First-principles data

| Compound | Case | Theory | Remark | Result |
|---|---|---|---|---|
| hydroxylated rutile SnO2(110), with 4.7 terminal OH and 4.7 bridging OH per nm² | reaction O-SnMe(NMe2)2* + H2O → O-SnMe(NMe2)(OH)* + HNMe2 (co-reactant's ligand exchange; following O-H* + SnMe(NMe2)3 → O-SnMe(NMe2)2* + HNMe2; the grafted Sn is bonded to one O and one OH of the surface), 1.29 nm² cell | r2SCAN+rVV10 | sensitive to the slab's thickness | interatomic distance of the newly created Sn-O bond in the reaction product 1.99 Å; interatomic distance of the newly created H-O bond in the reaction product 1.03 Å |
| hydroxylated bixbyite In2O3(111), with 3.4 bridging OH per nm² | reaction O-H* + SnMe(NMe2)3 → O-SnMe(NMe2)2* + HNMe2 (first ligand exchange), 1.78 nm² cell | r2SCAN+rVV10 | - | interatomic distance of the newly created Sn-O bond in the reaction product 2.55 Å |